Relaxed structures from a DFT study of interstitial H in amorphous In-Ga-Sn oxide (In:Ga:Sn = 1:1:1)

They can include metastable forms and reference structures, such as a clean host or a free molecule. Learned potentials proposed many of the starting structures, and made any amorphous part.

A periodic cell (Ga19HIn19O95Sn19, charge +1), relaxed in r2SCAN:
153
Lattice="12.5492 0 0 0 12.5492 0 0 0 12.5492" pbc="T T T"
In 0.434 4.846 0.325
O 0.063 6.908 0.329
O 2.67 10.681 0.337
In 9.364 12.454 0.329
Sn 4.022 5.125 0.406
In 6.356 10.488 0.431
O 12.515 9.676 0.477
O 3.36 3.279 0.723
O 11.443 0.07 0.758
Sn 3.507 8.835 0.836
O 4.793 12.497 0.903
O 6.171 2.219 1.013
O 3.95 6.951 1.037
O 9.325 1.937 1.073
O 2.022 1.018 1.151
In 0.071 1.669 1.235
Sn 9.291 8.597 1.278
Ga 6.954 3.823 1.394
O 11.031 4.622 1.361
O 9.933 10.515 1.409
O 7.604 11.967 1.405
Ga 3.048 12.119 1.42
Ga 11.704 10.965 1.483
O 8.978 6.704 1.573
Ga 0.263 8.159 1.635
O 5.468 4.858 1.899
O 4.982 9.723 1.884
O 0.867 3.594 1.969
O 1.885 8.782 2.285
Sn 6.035 0.742 2.352
In 2.751 2.629 2.594
O 11.215 8.228 2.599
O 8.07 9.314 2.836
O 8.079 4.091 2.869
Ga 9.432 1.845 2.965
O 11.332 2.162 3.013
Ga 8.837 5.744 3.055
O 0.053 11.198 3.072
Sn 11.858 4.189 3.19
Ga 8.274 11.218 3.192
O 3.044 11.488 3.177
O 7.538 1.678 3.304
O 4.392 1.454 3.375
O 0.316 6.024 3.435
O 9.644 12.53 3.351
O 3.058 4.487 3.614
Ga 4.794 5.054 3.607
O 6.475 11.77 3.639
O 1.427 1.445 3.801
Sn 1.629 10.137 3.905
In 4.959 10.454 3.912
O 10.367 5.306 4.247
O 7.824 6.635 4.283
In 11.459 12.445 4.323
O 5.132 6.654 4.395
Sn 11.574 7.266 4.396
Sn 8.004 8.552 4.735
O 3.354 9.4 4.707
In 3.08 0.49 4.83
Sn 7.394 2.988 4.791
O 0.398 8.769 4.791
O 9.445 2.676 4.878
O 5.768 4.084 4.857
O 8.704 10.444 4.973
O 0.108 3.845 5.062
In 1.794 5.233 5.13
O 6.058 9.117 5.197
Ga 0.761 2.171 5.382
O 10.028 7.995 5.454
O 1.578 11.401 5.573
O 2.592 7.082 5.706
Sn 4.36 7.928 5.704
In 6.606 5.878 5.896
O 4.495 11.953 5.925
O 12.107 0.956 6.013
Ga 9.91 4.241 5.97
O 11.21 11.106 5.957
O 7.141 1.439 6.088
O 2.376 1.964 6.188
O 8.03 4.418 6.235
O 0.137 6.523 6.174
Ga 1.227 8.083 6.312
O 7.672 7.799 6.726
Sn 9.362 10.932 6.792
O 2.714 4.678 6.931
Ga 0.184 11.925 6.906
O 7.302 11.261 7.136
O 5.091 6.558 7.153
Sn 5.873 0.234 7.253
O 10.372 5.662 7.267
O 4.281 9.101 7.345
In 8.771 1.625 7.375
In 3.092 10.825 7.395
Sn 9.591 7.599 7.483
O 9.974 3.192 7.609
O 1.339 9.383 7.559
In 6.325 9.501 7.648
O 4.815 1.842 7.897
In 2.91 2.862 7.946
O 1.739 12.401 7.957
O 9.685 12.464 8.039
Ga 3.746 5.73 8.134
O 9.399 9.486 8.11
Sn 12.424 5.999 8.164
O 11.546 7.842 8.161
O 0.076 4.083 8.36
O 11.908 11.135 8.531
O 4.923 11.434 8.505
O 1.841 6.588 8.56
Ga 12.391 9.397 8.641
O 7.209 1.124 8.673
In 9.179 4.661 8.919
O 4.296 4.141 8.991
Ga 5.742 2.926 9.139
O 9.039 6.766 9.271
O 11.824 1.209 9.412
O 7.196 4.185 9.428
O 1.666 2.315 9.646
O 6.6 8.854 9.572
Sn 10.703 12.233 9.806
Sn 1.73 0.306 9.913
O 3.991 6.861 9.901
Sn 12.232 3.026 9.96
O 2.515 10.758 9.965
O 12.51 6.2 10.344
O 12.536 8.996 10.428
Ga 7.274 0.624 10.457
O 10.387 3.899 10.463
Sn 2.068 6.805 10.543
In 4.506 11.262 10.549
Ga 5.352 7.897 10.556
O 6.019 1.969 10.722
In 8.262 8.115 10.717
O 3.47 0.545 10.934
O 9.1 0.689 10.897
Ga 6.778 4.941 11.093
O 10.028 10.877 11.092
O 0.355 11.97 11.068
O 6.673 6.758 11.211
O 6.464 11.683 11.18
H 10.572 10.098 11.284
Ga 11.718 7.548 11.364
Sn 1.255 10.204 11.493
O 5.183 4.299 11.64
O 4.822 9.322 11.707
O 10.089 8.103 11.849
O 2.199 8.374 11.766
O 2.241 5.31 11.852
O 12.343 2.997 11.993
In 4.541 1.945 12.163
O 7.931 4.346 12.438
In 9.884 3.58 12.488
O 7.82 9.119 12.526

A periodic cell (Ga19HIn19O95Sn19, charge +1), relaxed in HSE06:
153
Lattice="12.5492 0 0 0 12.5492 0 0 0 12.5492" pbc="T T T"
In 0.437 4.857 0.331
O 0.08 6.917 0.34
O 2.669 10.686 0.333
Sn 4.024 5.118 0.395
In 6.376 10.48 0.419
In 9.373 12.479 0.354
O 12.534 9.69 0.48
O 3.385 3.273 0.724
O 11.446 0.083 0.777
Sn 3.506 8.842 0.799
O 3.968 6.966 0.94
O 4.778 12.534 0.922
O 6.179 2.226 1.031
O 9.334 1.955 1.086
O 2.006 1.019 1.155
In 0.069 1.689 1.238
Sn 9.294 8.603 1.269
Ga 6.942 3.836 1.41
O 11.05 4.635 1.356
O 9.946 10.511 1.385
O 7.607 11.966 1.403
Ga 3.038 12.126 1.422
Ga 11.709 10.971 1.475
O 8.995 6.729 1.617
Ga 0.276 8.174 1.637
O 4.986 9.721 1.838
O 5.447 4.865 1.894
O 0.871 3.61 1.966
O 1.904 8.787 2.27
Sn 6.03 0.754 2.362
In 2.751 2.635 2.585
O 11.242 8.23 2.609
O 8.096 9.328 2.84
O 8.06 4.105 2.878
Ga 9.444 1.857 2.984
O 11.332 2.205 2.991
Ga 8.832 5.747 3.079
O 0.05 11.168 3.078
Sn 11.864 4.199 3.192
Ga 8.257 11.228 3.191
O 3.051 11.479 3.173
O 7.539 1.671 3.321
O 4.394 1.463 3.374
O 9.644 12.529 3.351
O 0.313 6.02 3.467
O 3.051 4.479 3.621
Ga 4.784 5.033 3.608
O 6.452 11.762 3.618
O 1.47 1.443 3.789
Sn 1.645 10.129 3.898
In 4.967 10.412 3.853
O 10.371 5.309 4.246
O 7.819 6.651 4.294
In 11.419 12.334 4.348
O 5.117 6.634 4.393
Sn 11.58 7.273 4.398
Sn 8.005 8.559 4.731
O 3.371 9.383 4.671
In 3.101 0.493 4.822
Sn 7.391 2.976 4.804
O 5.77 4.069 4.843
O 0.42 8.758 4.783
O 9.435 2.698 4.869
O 0.137 3.824 5.04
O 8.695 10.449 4.981
In 1.789 5.232 5.131
O 6.055 9.094 5.141
Ga 0.761 2.141 5.35
O 10.031 7.986 5.449
O 1.593 11.367 5.571
O 2.598 7.079 5.723
Sn 4.363 7.924 5.685
In 6.588 5.877 5.875
O 12.122 0.9 5.959
Ga 9.875 4.257 5.975
O 11.194 11.063 5.99
O 4.488 11.985 5.953
O 7.138 1.45 6.123
O 2.354 1.923 6.2
O 8.004 4.43 6.207
O 0.139 6.53 6.196
Ga 1.23 8.084 6.313
O 7.675 7.824 6.717
Sn 9.336 10.914 6.802
O 2.701 4.658 6.917
Ga 0.197 11.903 6.904
O 5.079 6.552 7.131
O 7.28 11.238 7.134
Sn 5.865 0.23 7.278
O 10.356 5.666 7.266
O 4.305 9.117 7.302
In 8.742 1.624 7.428
In 3.108 10.829 7.368
Sn 9.591 7.592 7.475
O 9.908 3.209 7.613
O 1.338 9.368 7.573
In 6.333 9.48 7.657
O 4.83 1.853 7.923
In 2.915 2.849 7.924
O 1.744 12.363 7.962
O 9.667 12.453 8.019
Ga 3.724 5.728 8.111
O 9.407 9.472 8.102
Sn 12.437 6.021 8.183
O 11.542 7.841 8.173
O 0.018 4.117 8.419
O 11.909 11.147 8.528
O 4.906 11.434 8.513
O 1.862 6.557 8.575
Ga 12.381 9.405 8.644
O 7.203 1.058 8.694
O 4.266 4.148 8.982
In 9.195 4.67 8.951
Ga 5.712 2.957 9.175
O 9.032 6.768 9.259
O 11.708 1.25 9.408
O 7.203 4.178 9.448
O 1.629 2.275 9.591
O 6.614 8.844 9.574
Sn 10.679 12.232 9.782
Sn 1.771 0.29 9.904
O 3.999 6.875 9.902
Sn 12.221 3.013 9.982
O 2.52 10.763 9.984
O 12.546 6.265 10.347
O 12.49 9.059 10.445
Ga 7.254 0.613 10.481
O 10.382 3.908 10.504
In 4.5 11.255 10.547
Sn 2.092 6.798 10.551
Ga 5.363 7.894 10.563
O 6.016 1.973 10.733
In 8.275 8.102 10.72
O 3.487 0.549 10.928
O 9.071 0.631 10.92
Ga 6.785 4.947 11.106
O 10.087 10.857 11.056
O 0.386 12.001 11.056
O 6.689 6.761 11.206
H 10.694 10.121 11.198
O 6.429 11.685 11.203
Ga 11.739 7.582 11.384
Sn 1.252 10.227 11.49
O 5.183 4.314 11.629
O 2.184 8.39 11.738
O 4.822 9.327 11.692
O 2.242 5.315 11.864
O 10.083 8.056 11.867
O 12.382 3.013 11.991
In 4.554 1.924 12.184
In 9.868 3.616 12.522
O 7.921 4.362 12.462
O 7.83 9.115 12.52

A periodic cell (Ga19HIn19O95Sn19, charge -1), relaxed in r2SCAN:
153
Lattice="12.5492 0 0 0 12.5492 0 0 0 12.5492" pbc="T T T"
In 0.977 4.648 0.221
In 9.425 12.411 0.166
Sn 4.066 5.352 0.318
In 6.347 10.552 0.402
O 2.67 10.726 0.431
O 0.077 6.581 0.488
O 12.526 9.589 0.483
O 3.092 3.585 0.627
O 11.475 0.04 0.846
Sn 3.543 8.902 0.941
O 4.851 12.401 0.881
O 9.424 1.905 1.022
O 5.987 2.272 0.964
O 2.128 1.14 1.143
Sn 9.293 8.623 1.24
In 0.092 1.614 1.309
O 3.961 7.015 1.268
O 7.66 12.006 1.333
Ga 6.863 3.84 1.374
Ga 3.097 12.183 1.443
O 8.89 6.755 1.528
Ga 11.725 10.895 1.463
Ga 0.301 8.058 1.582
O 9.937 10.513 1.551
O 10.427 4.484 1.922
O 5.354 4.841 1.858
O 5.056 9.738 1.936
O 0.741 3.588 1.986
Sn 6.066 0.734 2.265
O 1.874 8.764 2.329
In 2.788 2.716 2.575
O 11.262 8.138 2.593
O 8.032 9.302 2.795
Ga 9.473 1.815 2.913
O 7.831 4.204 2.905
Ga 9.008 5.627 2.914
O 11.403 2.021 3.11
O 0.081 11.19 3.064
Ga 8.329 11.196 3.11
O 7.537 1.743 3.161
O 3.056 11.509 3.185
O 4.398 1.465 3.288
Sn 11.825 4.16 3.296
O 9.602 12.548 3.446
O 0.332 5.974 3.522
O 3.037 4.524 3.635
Ga 4.773 5.115 3.587
O 6.529 11.796 3.583
O 1.486 1.508 3.788
Sn 1.639 10.128 3.919
In 5.016 10.5 3.95
O 7.951 6.58 4.23
In 11.485 12.474 4.283
O 10.407 5.352 4.409
O 5.167 6.706 4.368
Sn 11.593 7.271 4.434
Sn 7.357 3.038 4.678
Sn 8.048 8.497 4.671
O 3.399 9.42 4.691
In 3.1 0.511 4.795
O 9.409 2.752 4.761
O 5.702 4.103 4.846
O 0.419 8.765 4.835
O 8.698 10.407 4.934
O 0.127 3.811 5.119
In 1.768 5.255 5.167
O 6.112 9.116 5.202
Ga 0.79 2.144 5.405
O 10.055 8.041 5.489
O 1.602 11.431 5.562
O 2.609 7.109 5.707
Sn 4.382 7.958 5.712
In 6.625 5.896 5.836
Ga 9.857 4.292 5.95
O 11.222 11.1 5.923
O 4.525 11.981 5.87
O 12.135 0.933 6.019
O 7.119 1.464 5.977
O 2.403 1.954 6.214
O 7.98 4.388 6.236
O 0.12 6.531 6.217
Ga 1.236 8.068 6.372
O 7.675 7.74 6.702
Sn 9.362 10.958 6.721
Ga 0.179 11.882 6.908
O 2.692 4.725 6.97
O 5.081 6.561 7.126
O 7.291 11.332 7.095
Sn 5.861 0.301 7.205
In 8.736 1.663 7.27
O 10.33 5.692 7.325
O 4.362 9.178 7.333
In 3.114 10.866 7.422
O 9.975 3.2 7.527
Sn 9.579 7.635 7.509
O 1.357 9.464 7.508
In 6.444 9.494 7.59
O 4.819 1.957 7.793
O 9.699 12.524 7.938
In 2.893 2.914 7.965
O 1.699 12.391 7.989
O 9.227 9.528 8.06
Ga 3.711 5.817 8.174
Sn 12.348 6.014 8.207
O 11.52 7.912 8.167
O 0.022 4.082 8.355
O 1.735 6.675 8.497
O 4.873 11.6 8.497
O 7.182 1.235 8.605
O 11.857 11.101 8.553
Ga 12.464 9.406 8.686
In 9.184 4.644 8.913
O 4.284 4.216 9.014
Ga 5.745 3.001 9.054
O 9.037 6.784 9.316
O 7.181 4.256 9.401
O 11.915 1.092 9.539
O 6.626 8.898 9.548
O 1.646 2.35 9.663
O 3.87 7.105 9.796
Sn 10.566 12.223 9.783
Sn 1.661 0.318 9.945
Sn 12.18 2.992 9.941
O 2.588 10.81 10.012
O 12.436 6.155 10.35
O 0.537 8.809 10.274
Ga 7.237 0.743 10.416
O 10.289 3.643 10.375
Sn 1.867 7.149 10.455
Ga 5.314 8.001 10.499
O 5.932 2.044 10.647
In 4.517 11.402 10.559
In 8.284 8.166 10.739
O 9.028 0.872 10.806
O 3.425 0.664 10.961
Ga 6.781 4.984 11.076
O 6.478 11.763 11.123
O 6.59 6.801 11.197
O 10.114 11.019 11.214
O 0.478 11.959 11.24
O 5.171 4.336 11.645
O 2.402 5.566 11.612
Sn 1.307 10.18 11.557
Ga 11.268 6.698 11.727
O 4.837 9.387 11.726
O 10.135 8.1 11.892
O 12.331 3.081 12.021
H 10.332 5.451 11.976
O 2.249 8.375 12.005
In 4.416 2.166 12.066
O 7.872 4.318 12.433
In 9.903 3.646 12.527
O 7.831 9.197 12.495

A periodic cell (Ga19HIn19O95Sn19, charge -1), relaxed in HSE06:
153
Lattice="12.5492 0 0 0 12.5492 0 0 0 12.5492" pbc="T T T"
In 9.879 3.664 -0.001
In 0.958 4.658 0.225
In 9.439 12.423 0.163
Sn 4.051 5.346 0.327
In 6.348 10.562 0.389
O 2.669 10.731 0.438
O 0.075 6.587 0.506
O 12.54 9.603 0.482
O 3.098 3.578 0.629
O 11.479 0.04 0.862
Sn 3.549 8.912 0.921
O 4.856 12.405 0.896
O 9.442 1.91 1.025
O 5.987 2.276 0.967
O 2.114 1.133 1.16
O 4.009 7.037 1.208
Sn 9.271 8.633 1.23
In 0.09 1.615 1.314
O 7.671 12.005 1.321
Ga 6.846 3.851 1.385
Ga 3.102 12.187 1.448
O 9.945 10.496 1.544
Ga 11.725 10.893 1.469
O 8.934 6.771 1.562
Ga 0.311 8.075 1.583
O 10.423 4.468 1.943
O 5.328 4.835 1.865
O 5.059 9.743 1.909
O 0.727 3.592 1.978
Sn 6.066 0.74 2.263
O 1.891 8.771 2.319
In 2.782 2.715 2.568
O 11.297 8.14 2.612
O 8.047 9.309 2.803
Ga 9.48 1.818 2.918
O 7.817 4.211 2.909
Ga 9.008 5.622 2.933
O 11.412 2.019 3.112
O 0.079 11.177 3.076
Ga 8.323 11.2 3.105
O 7.534 1.742 3.164
O 3.063 11.503 3.186
O 4.396 1.466 3.27
Sn 11.825 4.15 3.309
O 9.603 12.545 3.442
O 3.028 4.507 3.648
Ga 4.763 5.089 3.599
O 0.326 5.954 3.556
O 6.518 11.789 3.557
O 1.516 1.508 3.788
Sn 1.652 10.125 3.913
In 5.028 10.472 3.919
O 7.947 6.591 4.234
In 11.47 12.444 4.286
O 10.411 5.349 4.416
O 5.152 6.681 4.376
Sn 11.603 7.271 4.434
O 9.404 2.768 4.744
Sn 7.362 3.031 4.682
Sn 8.056 8.498 4.669
O 3.414 9.406 4.666
In 3.121 0.512 4.779
O 5.708 4.085 4.841
O 0.44 8.756 4.823
O 8.689 10.404 4.944
O 0.147 3.79 5.11
In 1.762 5.253 5.174
O 6.114 9.091 5.166
Ga 0.806 2.125 5.395
O 10.061 8.027 5.485
O 1.62 11.405 5.563
O 2.615 7.103 5.721
Sn 4.383 7.954 5.7
In 6.615 5.899 5.821
O 11.202 11.103 5.931
O 4.532 11.999 5.866
O 12.156 0.904 5.99
O 7.132 1.468 5.995
Ga 9.832 4.304 5.954
O 2.406 1.919 6.223
O 7.963 4.4 6.207
O 0.122 6.54 6.237
Ga 1.239 8.069 6.362
O 7.681 7.743 6.693
Sn 9.35 10.95 6.725
Ga 0.179 11.867 6.905
O 2.674 4.714 6.972
O 5.069 6.559 7.113
O 7.273 11.311 7.097
Sn 5.859 0.297 7.209
In 8.719 1.657 7.309
O 10.321 5.695 7.333
O 4.386 9.199 7.294
In 3.123 10.875 7.375
O 9.922 3.213 7.53
Sn 9.583 7.629 7.503
O 1.365 9.451 7.507
In 6.459 9.464 7.58
O 4.844 1.973 7.788
In 2.911 2.905 7.947
O 9.68 12.509 7.937
O 9.227 9.515 8.041
O 1.69 12.348 7.998
Ga 3.694 5.819 8.166
Sn 12.354 6.034 8.227
O 11.516 7.913 8.18
O 12.515 4.112 8.409
O 1.743 6.651 8.525
O 11.841 11.092 8.544
O 4.831 11.635 8.489
O 7.173 1.195 8.612
Ga 12.472 9.407 8.684
In 9.202 4.652 8.939
O 4.276 4.22 9.002
Ga 5.739 3.02 9.059
O 9.032 6.788 9.308
O 7.192 4.254 9.412
O 11.871 1.1 9.531
O 6.626 8.889 9.54
O 1.626 2.319 9.605
O 3.865 7.115 9.802
Sn 10.56 12.219 9.774
Sn 1.69 0.309 9.938
Sn 12.169 2.974 9.953
O 2.597 10.834 10.045
O 0.574 8.834 10.264
Ga 7.229 0.745 10.424
O 10.284 3.646 10.404
O 12.443 6.208 10.363
Sn 1.873 7.158 10.468
Ga 5.31 8.009 10.502
In 4.516 11.422 10.545
O 5.938 2.061 10.645
In 8.27 8.147 10.738
O 9.013 0.853 10.807
O 3.435 0.691 10.961
Ga 6.773 4.985 11.08
O 6.456 11.775 11.127
O 6.59 6.801 11.18
O 10.131 11.044 11.219
O 0.496 11.973 11.222
O 5.16 4.353 11.65
O 2.389 5.584 11.646
Sn 1.315 10.198 11.56
Ga 11.275 6.715 11.743
O 4.837 9.401 11.714
O 10.108 8.089 11.898
O 12.364 3.083 12.005
H 10.355 5.446 11.98
O 2.247 8.389 12.005
In 4.431 2.183 12.064
O 7.857 4.332 12.448
O 7.815 9.19 12.488

A periodic cell (Ga19HIn19O95Sn19, charge +1), relaxed in r2SCAN:
153
Lattice="12.5492 0 0 0 12.5492 0 0 0 12.5492" pbc="T T T"
In 9.409 12.381 0.157
In 0.437 4.828 0.282
O 0.089 6.892 0.334
Sn 4.03 5.152 0.382
In 6.353 10.525 0.394
O 2.707 10.644 0.393
O 12.54 9.615 0.513
O 11.625 0.031 0.674
O 3.365 3.31 0.701
Sn 3.562 8.814 0.894
O 4.817 12.483 0.879
O 9.427 1.831 1.022
O 6.175 2.224 0.971
O 2.077 1.043 1.128
O 3.941 6.925 1.156
Sn 9.298 8.593 1.248
O 11.025 4.627 1.333
O 7.649 11.981 1.339
In 0.125 1.682 1.382
Ga 6.956 3.832 1.36
Ga 3.072 12.126 1.419
O 9.932 10.524 1.494
Ga 11.707 10.909 1.489
O 8.939 6.714 1.575
Ga 0.289 8.091 1.687
O 5.48 4.859 1.876
O 5.034 9.727 1.902
O 0.888 3.643 1.977
Sn 6.075 0.739 2.305
O 1.905 8.756 2.322
In 2.801 2.673 2.583
O 11.217 8.216 2.61
O 8.087 4.097 2.841
O 8.064 9.289 2.816
Ga 9.462 1.803 2.921
O 11.323 2.218 3.013
Ga 8.829 5.756 3.053
O 0.062 11.179 3.074
Ga 8.323 11.194 3.089
O 7.577 1.688 3.246
Sn 11.849 4.24 3.166
O 3.049 11.497 3.176
O 4.417 1.454 3.339
O 0.315 6.069 3.436
O 9.678 12.518 3.353
O 3.073 4.518 3.609
Ga 4.804 5.104 3.574
O 6.525 11.769 3.582
O 1.416 1.468 3.724
Sn 1.647 10.125 3.908
In 4.989 10.492 3.924
O 10.361 5.325 4.246
O 7.826 6.634 4.298
O 5.14 6.689 4.385
Sn 11.562 7.289 4.423
In 11.426 12.301 4.383
Sn 7.396 3.01 4.725
Sn 7.997 8.558 4.721
O 3.378 9.427 4.709
In 3.07 0.509 4.786
O 5.776 4.114 4.813
O 0.396 8.783 4.81
O 9.435 2.671 4.898
O 8.723 10.45 4.935
O 0.102 3.854 5.032
In 1.781 5.256 5.11
O 6.063 9.137 5.209
Ga 0.716 2.156 5.313
O 10.015 8.014 5.473
O 1.583 11.405 5.574
O 2.575 7.11 5.709
Sn 4.352 7.94 5.699
In 6.599 5.879 5.9
O 4.495 11.97 5.875
O 12.106 0.91 5.983
O 7.075 1.457 6.012
Ga 9.903 4.246 5.974
O 11.223 11.022 6.028
O 2.332 1.964 6.137
O 8.019 4.409 6.229
O 0.116 6.537 6.191
Ga 1.206 8.094 6.346
O 7.664 7.814 6.727
Sn 9.316 10.929 6.769
O 2.694 4.694 6.9
Ga 0.175 11.904 6.947
O 5.074 6.564 7.141
O 7.272 11.274 7.119
Sn 5.837 0.266 7.224
In 8.699 1.686 7.284
O 10.357 5.672 7.273
O 4.266 9.114 7.342
In 3.077 10.841 7.33
Sn 9.578 7.62 7.498
O 9.967 3.188 7.617
O 1.306 9.419 7.569
In 6.316 9.502 7.631
O 4.783 1.894 7.844
In 2.869 2.875 7.899
O 9.702 12.542 7.896
O 1.727 12.412 7.967
Ga 3.708 5.756 8.117
O 9.368 9.519 8.128
Sn 12.39 5.999 8.182
O 11.527 7.864 8.191
O 0.05 4.075 8.363
O 1.814 6.595 8.547
O 4.858 11.476 8.474
O 7.169 1.135 8.607
O 11.914 11.171 8.618
Ga 12.371 9.423 8.688
In 9.171 4.66 8.923
O 4.23 4.173 8.983
Ga 5.682 2.99 9.105
O 9.018 6.773 9.268
O 7.17 4.214 9.403
O 11.915 1.079 9.647
O 1.658 2.328 9.618
O 6.596 8.877 9.559
Sn 10.492 12.253 9.737
Sn 1.695 0.328 9.916
O 3.971 6.902 9.878
Sn 12.22 2.997 9.96
O 2.441 10.784 10.006
Ga 7.201 0.688 10.412
O 10.389 3.876 10.447
O 12.493 6.188 10.359
O 0.127 8.905 10.43
Sn 2.044 6.82 10.53
Ga 5.352 7.913 10.539
In 4.473 11.275 10.523
O 5.934 2.005 10.662
In 8.278 8.155 10.709
O 9.001 0.868 10.795
O 3.441 0.554 10.924
Ga 6.799 4.971 11.084
O 6.43 11.719 11.129
O 6.679 6.788 11.211
O 10.198 11.056 11.218
O 0.56 11.977 11.347
Ga 11.714 7.563 11.392
O 5.198 4.339 11.622
Sn 1.318 10.103 11.564
O 4.832 9.333 11.709
O 2.255 5.321 11.828
O 2.279 8.321 11.827
O 10.059 7.99 11.879
O 12.351 2.973 12
In 4.51 1.95 12.149
H 12.438 12.33 12.059
O 7.953 4.325 12.411
In 9.905 3.521 12.47
O 7.846 9.178 12.501

A periodic cell (Ga19HIn19O95Sn19, charge +1), relaxed in HSE06:
153
Lattice="12.5492 0 0 0 12.5492 0 0 0 12.5492" pbc="T T T"
In 9.42 12.401 0.161
In 0.433 4.844 0.297
O 0.09 6.904 0.344
Sn 4.031 5.143 0.379
In 6.368 10.52 0.378
O 2.705 10.649 0.386
O 0.006 9.635 0.514
O 11.633 0.044 0.681
O 3.387 3.3 0.705
Sn 3.563 8.822 0.859
O 4.803 12.517 0.891
O 9.438 1.843 1.03
O 6.182 2.229 0.984
O 2.06 1.041 1.14
O 3.969 6.943 1.069
Sn 9.296 8.604 1.241
O 11.039 4.624 1.338
O 7.656 11.977 1.329
In 0.12 1.703 1.368
Ga 6.944 3.842 1.376
Ga 3.064 12.13 1.421
O 9.948 10.515 1.484
Ga 11.714 10.926 1.482
O 8.973 6.737 1.607
Ga 0.298 8.117 1.681
O 5.46 4.861 1.875
O 5.035 9.733 1.859
O 0.888 3.65 1.974
Sn 6.071 0.75 2.311
O 1.921 8.763 2.304
In 2.797 2.673 2.578
O 11.249 8.213 2.626
O 8.069 4.111 2.848
O 8.088 9.303 2.821
Ga 9.473 1.806 2.935
O 11.331 2.237 2.995
Ga 8.832 5.758 3.067
O 0.061 11.156 3.082
Ga 8.314 11.203 3.085
Sn 11.856 4.237 3.176
O 3.056 11.489 3.174
O 4.419 1.458 3.334
O 7.578 1.684 3.256
O 9.68 12.514 3.358
O 0.318 6.049 3.475
O 3.068 4.505 3.618
Ga 4.796 5.077 3.579
O 6.509 11.762 3.556
O 1.457 1.468 3.728
Sn 1.663 10.118 3.902
In 5.001 10.457 3.878
O 10.368 5.325 4.244
O 7.825 6.65 4.298
O 5.127 6.664 4.385
Sn 11.575 7.29 4.424
In 11.403 12.226 4.394
Sn 7.4 2.997 4.736
Sn 8.007 8.563 4.717
O 3.398 9.404 4.665
In 3.092 0.51 4.777
O 5.784 4.096 4.802
O 0.42 8.771 4.803
O 9.431 2.695 4.877
O 0.128 3.831 5.021
O 8.716 10.451 4.95
In 1.778 5.254 5.112
O 6.068 9.113 5.162
Ga 0.726 2.13 5.301
O 10.024 7.999 5.467
O 1.601 11.369 5.578
O 2.583 7.104 5.73
Sn 4.356 7.936 5.68
O 12.121 0.865 5.94
In 6.589 5.88 5.874
O 4.494 11.99 5.888
O 7.083 1.463 6.041
Ga 9.873 4.255 5.976
O 11.203 11.003 6.051
O 2.324 1.92 6.157
O 7.999 4.421 6.202
O 0.119 6.545 6.212
Ga 1.212 8.095 6.347
O 7.672 7.824 6.715
Sn 9.296 10.919 6.783
O 2.683 4.678 6.891
Ga 0.176 11.887 6.945
O 5.068 6.56 7.12
O 7.25 11.25 7.122
Sn 5.826 0.259 7.24
In 8.668 1.679 7.341
O 10.346 5.672 7.273
O 4.294 9.136 7.297
In 3.086 10.847 7.308
Sn 9.581 7.61 7.489
O 9.909 3.197 7.618
O 1.306 9.405 7.582
In 6.335 9.466 7.625
O 4.804 1.909 7.857
In 2.885 2.866 7.881
O 9.677 12.528 7.904
O 1.716 12.374 7.976
Ga 3.694 5.755 8.094
O 9.365 9.501 8.116
Sn 12.401 6.019 8.2
O 11.521 7.862 8.201
O 12.542 4.106 8.412
O 4.82 11.497 8.481
O 7.155 1.074 8.624
O 1.83 6.567 8.565
O 11.893 11.175 8.61
Ga 12.363 9.43 8.689
In 9.185 4.667 8.948
O 4.212 4.181 8.972
Ga 5.661 3.014 9.134
O 9.016 6.772 9.258
O 7.18 4.205 9.422
O 1.634 2.304 9.57
O 6.607 8.863 9.554
O 11.871 1.096 9.656
Sn 10.482 12.258 9.737
Sn 1.717 0.325 9.906
O 3.976 6.911 9.878
Sn 12.212 2.991 9.978
O 2.439 10.799 10.025
Ga 7.183 0.682 10.43
O 12.522 6.242 10.363
O 0.09 8.961 10.442
O 10.381 3.871 10.477
Sn 2.066 6.805 10.54
Ga 5.358 7.913 10.54
In 4.46 11.28 10.52
O 5.924 2.008 10.671
In 8.282 8.135 10.71
O 8.978 0.851 10.8
O 3.441 0.562 10.923
Ga 6.802 4.973 11.095
O 6.397 11.723 11.145
O 6.688 6.788 11.2
O 10.204 11.087 11.226
O 0.572 11.998 11.335
Ga 11.729 7.597 11.404
O 5.194 4.356 11.614
Sn 1.315 10.117 11.559
O 4.828 9.341 11.69
O 2.264 8.333 11.801
O 2.253 5.328 11.851
O 10.06 7.991 11.882
O 12.384 2.999 11.994
H 12.457 12.348 12.031
In 4.519 1.931 12.168
O 7.945 4.339 12.431
In 9.889 3.547 12.497
O 7.848 9.168 12.495
